First-principles data

According to HISS, MgNb2Rh3 (P4/mmm) has a lowest zone-centre optic mode frequency (negative when imaginary) of 85.45 cm⁻¹.

At the PET-OMat-S (machine-learned potential) level, Pb3SnS4 (P4/mmm) shows a lowest zone-centre optic mode frequency (negative when imaginary) of -81.14 cm⁻¹.

According to MACE-MPA-0+D3(BJ) (machine-learned potential), Lu2AlInO6 (P21/c) has a lowest zone-centre optic mode frequency (negative when imaginary) of 74.46 cm⁻¹.

At the MACE-MPA-0 (machine-learned potential) level, Al₃NP₂ (Imm2) shows a lowest zone-centre optic mode frequency (negative when imaginary) of 158.6 cm⁻¹.

According to DFT (PBEsol), CaPbF₆ (calcium hexafluoroplumbate) (Fm-3m) (pressurized to 4 GPa) has a lowest zone-centre optic mode frequency (negative when imaginary) of -81.64 cm⁻¹, a mean high-frequency relative permittivity of 2.098, a polarization-averaged long-wavelength refractive index of 1.448 and an extraordinary minus ordinary refractive index of 0.000.

According to HSE06 hybrid DFT, rhombohedral potassium niobate (R3m) has a lowest zone-centre optic mode frequency (negative when imaginary) of 184.0 cm⁻¹.

At the DFT (PBEsol) level, Rb₂Li₂CaZnSe₄ (C222) shows a lowest zone-centre optic mode frequency (negative when imaginary) of 44.73 cm⁻¹, a mean high-frequency relative permittivity of 4.536 and a polarization-averaged long-wavelength refractive index of 2.130.

According to DFT (PBEsol), Sc₂CSb (P6₃/mmc) (at the lattice parameters of Ti₂CSb) has a lowest zone-centre optic mode frequency (negative when imaginary) of 90.75 cm⁻¹.